First-principles data

a free-standing (101) film of 5 cation layers cut from tetragonal (P42/nmc) HfO2 (indexed on a 3.6 × 3.6 × 5.2 Å cell, with 5 H2O taken up on each face per 45 Å² cell) was studied in PBEsol on r2SCAN+rVV10 geometries (remark: not checked against measurements), where its bulk energy of the parent phase with respect to monoclinic P21/c bulk equals 134.8 meV per cation.